With r2SCAN meta-GGA, we obtain for LaCu4 in I-4m2 an unscreened free-electron (Drude) plasma energy of 1.83 eV, a lowest plasmon frequency of 11.56 eV, a quasi-static Q_LSPR (−ε1/ε2) at 633 nm of 0.71, a solar absorptance of an opaque sample of 35 %, a fraction of daylight transmitted by a 10-nm-thick film of 34 % and a width of the photon-energy range with hyperbolic dispersion of 0.00 eV.

Calculations on Ag4 Ba2 In1 Zn3 in P-4m2 with r2SCAN meta-GGA yield an unscreened free-electron (Drude) plasma energy of 4.13 eV, a minimum principal-axis bare plasma energy ħω_p,min of 3.47 eV, a lowest plasmon frequency of 8.29 eV, a quasi-static Q_LSPR (−ε1/ε2) at 633 nm of 0.78, a solar absorptance of an opaque sample of 27 % and a fraction of daylight transmitted by a 10-nm-thick film of 31 %.